orthorhombic SrPdZn2Sn (space group Imm2, no. 44) | r²SCAN | optical dielectric constant (real part, 633 nm) -4.1 | imaginary part of the relative permittivity at 633 nm 20
Ta2Co2AlSb (space group I-42d) | r²SCAN | calculated electronic band gap 1.1 eV